Computed values

r2SCAN meta-GGA run on K₅Ag₃F₁₂ (No. 12) finished: ρ = 3.74 g/cm3, decomposition energy ΔEd (compound minus competing phases) = 21 meV atom⁻¹, atomization energy per atom = 3.34 eV/atom